Calculations on the neutral La vacancy (15-fold site) in AlLa<sub>2</sub>Si (Pmc2<sub>1</sub>, no. 26) (32-atom supercell) with DFT (r2SCAN) yield an avg. 1NN radial relaxation around the defect (+ outward, − inward) of -0.011 Å and a largest host-atom relaxation distance of 0.139 Å. Calculations on the neutral Ni vacancy in Ni<sub>2</sub>PtCo (P4/mmm, no. 123) (32-atom supercell) with DFT (r2SCAN) yield an avg. 1NN radial relaxation around the defect (+ outward, − inward) of -0.025 Å and a largest host-atom relaxation distance of 0.062 Å. With DFT (r2SCAN), we obtain for a neutral Te vacancy (site 5 of 5) in La4SbTe7 (P-4m2) (24-atom cell) an avg. 1NN radial relaxation around the defect (+ outward, − inward) of 0.051 Å and a largest host-atom relaxation distance of 0.148 Å. With r²SCAN+D3(BJ), we obtain for the neutral Cu vacancy in Cu<sub>2</sub>YSb<sub>2</sub>S<sub>2</sub>O<sub>4</sub> (I4/mmm, no. 139) (44-atom supercell) an avg. 1NN radial relaxation around the defect (+ outward, − inward) of 0.058 Å and a largest host-atom relaxation distance of 0.151 Å. Calculations on a neutral Cd vacancy (site 1 of 3) in MgCd3Te4 (Pm) (32-atom cell) with DFT (r2SCAN) yield an avg. 1NN radial relaxation around the defect (+ outward, − inward) of -0.210 Å and a largest host-atom relaxation distance of 0.225 Å. Calculations on the neutral Ag vacancy in Sn<sub>5</sub>Ag (Fmmm, no. 69) (24-atom supercell) with DFT-PBEsol (remark: doubtful: the result may have an error that comes from the set-up or the analysis) yield an avg. 1NN radial relaxation around the defect (+ outward, − inward) of -0.179 Å. With DFT (r2SCAN), we obtain for the neutral Cu vacancy in barium cuprate (P3<sub>1</sub>21, no. 152) (36-atom supercell) an avg. 1NN radial relaxation around the defect (+ outward, − inward) of 0.191 Å and a largest host-atom relaxation distance of 0.289 Å. With DFT (r2SCAN), we obtain for a neutral Ge vacancy (site 1 of 3) in Ti3Nb3Ge4 (Amm2) (40-atom cell) an avg. 1NN radial relaxation around the defect (+ outward, − inward) of -0.011 Å and a largest host-atom relaxation distance of 0.154 Å. Calculations on a neutral In antisite on the Sb site (next to 4 In) in Ga<sub>3</sub>In<sub>3</sub>As<sub>2</sub>Sb<sub>4</sub> (Cm, no. 8) (36-atom supercell) with DFT (r2SCAN) yield an avg. 1NN radial relaxation around the defect (+ outward, − inward) of -0.036 Å and a largest host-atom relaxation distance of 0.159 Å. With DFT (r2SCAN), we obtain for the neutral Cd vacancy (next to 1 Se and 3 Te) in Hg<sub>2</sub>Cd<sub>3</sub>Se<sub>2</sub>Te<sub>3</sub> (Cm, no. 8) (30-atom supercell) an avg. 1NN radial relaxation around the defect (+ outward, − inward) of -0.240 Å and a largest host-atom relaxation distance of 0.265 Å. With DFT (r2SCAN), we obtain for the neutral O vacancy (site 5 of 8) in Zn<sub>3</sub>Mg<sub>5</sub>O<sub>8</sub> (Pm, no. 6) (32-atom supercell) an avg. 1NN radial relaxation around the defect (+ outward, − inward) of 0.015 Å and a largest host-atom relaxation distance of 0.019 Å. Calculations on a neutral Co-on-Ga antisite in Y2Co2Ga (P4/mbm) (30-atom cell) with DFT (r2SCAN) yield an avg. 1NN radial relaxation around the defect (+ outward, − inward) of -0.293 Å and a largest host-atom relaxation distance of 0.326 Å. Calculations on a neutral Sn antisite on the Sb site in SnCu<sub>4</sub>Sb (F-43m, no. 216) (24-atom supercell) with DFT (r2SCAN) yield an avg. 1NN radial relaxation around the defect (+ outward, − inward) of -0.013 Å and a largest host-atom relaxation distance of 0.015 Å. With DFT (r2SCAN), we obtain for a neutral Mo antisite on the Ti site (site 3 of 4) in MoTi<sub>2</sub>C<sub>2</sub>Si (P3m1, no. 156) (48-atom supercell) an avg. 1NN radial relaxation around the defect (+ outward, − inward) of 0.042 Å and a largest host-atom relaxation distance of 0.163 Å. With DFT (r2SCAN), we obtain for the neutral Sr vacancy (9-fold site) in GaAu<sub>2</sub>Sr<sub>5</sub> (Fmmm, no. 69) (32-atom supercell) an avg. 1NN radial relaxation around the defect (+ outward, − inward) of -0.101 Å and a largest host-atom relaxation distance of 0.595 Å. Calculations on the neutral As vacancy in SnCu<sub>5</sub>As (P4/mmm, no. 123) (28-atom supercell) with DFT (r2SCAN) yield an avg. 1NN radial relaxation around the defect (+ outward, − inward) of -0.184 Å and a largest host-atom relaxation distance of 0.185 Å. With DFT (r2SCAN), we obtain for the neutral Pb vacancy (site 3 of 6) in SnPb<sub>6</sub>SSe<sub>6</sub> (Cm, no. 8) (42-atom supercell) an avg. 1NN radial relaxation around the defect (+ outward, − inward) of 0.075 Å and a largest host-atom relaxation distance of 0.156 Å. Calculations on a neutral Ga antisite on the P site in AlGaNP (Pmn2<sub>1</sub>, no. 31) (32-atom supercell) with DFT-PBEsol yield an avg. 1NN radial relaxation around the defect (+ outward, − inward) of 0.082 Å and a largest host-atom relaxation distance of 0.325 Å. Calculations on the neutral Te vacancy (site 4 of 4) in MoW<sub>2</sub>Se<sub>2</sub>Te<sub>4</sub> (P3m1, no. 156) (36-atom supercell) with r²SCAN+rVV10 yield an avg. 1NN radial relaxation around the defect (+ outward, − inward) of -0.189 Å and a largest host-atom relaxation distance of 0.234 Å. Calculations on the neutral Rb vacancy in AuAgRb<sub>2</sub>H<sub>6</sub> (I4/mmm, no. 139) (40-atom supercell) with DFT (r2SCAN) yield an avg. 1NN radial relaxation around the defect (+ outward, − inward) of 0.090 Å and a largest host-atom relaxation distance of 0.143 Å. With DFT (r2SCAN), we obtain for a neutral Au antisite on the Ag site (next to 4 Ag, 6 Au and 2 Sn) in SnAg<sub>6</sub>Au<sub>5</sub> (Immm, no. 71) (36-atom supercell) an avg. 1NN radial relaxation around the defect (+ outward, − inward) of 0.004 Å and a largest host-atom relaxation distance of 0.039 Å. With DFT (r2SCAN), we obtain for the neutral Ga vacancy (next to 3 P) in Ga<sub>4</sub>NP<sub>2</sub>Sb (P3m1, no. 156) (32-atom supercell) (remark: doubtful: the result may have an error that comes from the set-up or the analysis) an avg. 1NN radial relaxation around the defect (+ outward, − inward) of 0.010 Å. Calculations on the neutral Zr vacancy in TiZr<sub>4</sub>HfSi<sub>4</sub> (P4/m, no. 83) (30-atom supercell) with DFT (r2SCAN) yield an avg. 1NN radial relaxation around the defect (+ outward, − inward) of -0.023 Å and a largest host-atom relaxation distance of 0.055 Å. Calculations on the neutral Y vacancy (site 1 of 2) in BiSn<sub>5</sub>Y<sub>8</sub> (I-4, no. 82) (28-atom supercell) with DFT (r2SCAN) yield an avg. 1NN radial relaxation around the defect (+ outward, − inward) of -0.035 Å and a largest host-atom relaxation distance of 0.333 Å. Calculations on a neutral Sb antisite on the Ti site (14-fold site) in CoTi<sub>6</sub>Sb<sub>2</sub> (P-62m, no. 189) (27-atom supercell) with DFT (r2SCAN) (remark: doubtful: the result may have an error that comes from the set-up or the analysis) yield an avg. 1NN radial relaxation around the defect (+ outward, − inward) of 0.194 Å. With DFT-PBEsol, we obtain for the neutral Cd vacancy (site 2 of 4) in HgCd<sub>2</sub>S<sub>3</sub> (Cm, no. 8) (36-atom supercell) an avg. 1NN radial relaxation around the defect (+ outward, − inward) of -0.129 Å and a largest host-atom relaxation distance of 0.158 Å. With DFT (r2SCAN), we obtain for the neutral Ta vacancy in Ni<sub>3</sub>Ta (Pm-3n, no. 223) (32-atom supercell) an avg. 1NN radial relaxation around the defect (+ outward, − inward) of -0.102 Å and a largest host-atom relaxation distance of 0.449 Å. With DFT (r2SCAN), we obtain for a neutral Ni antisite on the P site in Ni<sub>4</sub>YbP<sub>2</sub> (P4<sub>2</sub>/mnm, no. 136) (28-atom supercell) an avg. 1NN radial relaxation around the defect (+ outward, − inward) of 0.076 Å and a largest host-atom relaxation distance of 0.087 Å. With hybrid DFT (HSE06), we obtain for a neutral Si antisite on the Mg site in Cu<sub>2</sub>MgSiS<sub>2</sub>Se<sub>2</sub> (C2, no. 5) (32-atom supercell) an avg. 1NN radial relaxation around the defect (+ outward, − inward) of 0.053 Å and a largest host-atom relaxation distance of 0.292 Å. Calculations on a neutral Se vacancy (site 2 of 3) in Cd5S2Se3 (Cm) (30-atom cell) with hybrid DFT (HSE06) yield an avg. 1NN radial relaxation around the defect (+ outward, − inward) of -0.324 Å and a largest host-atom relaxation distance of 0.636 Å. With DFT (r2SCAN), we obtain for the neutral Ir vacancy in ZnRh<sub>6</sub>Ir (P4/mmm, no. 123) (32-atom supercell) an avg. 1NN radial relaxation around the defect (+ outward, − inward) of -0.028 Å and a largest host-atom relaxation distance of 0.041 Å. With DFT-PBEsol, we obtain for the neutral O vacancy (site 6 of 6) in Sn<sub>3</sub>GaCuO<sub>8</sub> (Cm, no. 8) (26-atom supercell) an avg. 1NN radial relaxation around the defect (+ outward, − inward) of 0.025 Å and a largest host-atom relaxation distance of 0.323 Å.